Simulation summary

formula; system; functional; remark; initial-state O 1s binding-energy shift (relative to its element's mean in the defect-free film) [eV]; initial-state O 1s binding-energy shift (relative to the same atom without the defect) [eV]
underdense amorphous InGaZnO4 of density 4.75 g/cm³; "O atom (bonded to 2 In, 1 Ga and 1 Zn; to 1 In, 1 Ga and 2 Zn without the defect; 2.63 Å from the defect) at interstitial H (charge -1; as a hydroxyl; nearest metals Zn at 2.4 Å, In at 2.7 Å, In at 2.8 Å, Zn at 2.9 Å and In at 2.9 Å)"; DFT (r2SCAN); "not checked against measurements; a learned potential made the glass; metals trap two of the electrons, and in HSE06 such forms are almost never as stable as charge +1; includes a lasting rearrangement of the glass; without the cell's charged background, about 0.2 eV higher per unit of positive charge; with the core hole its sign may differ"; -0.62; -1.24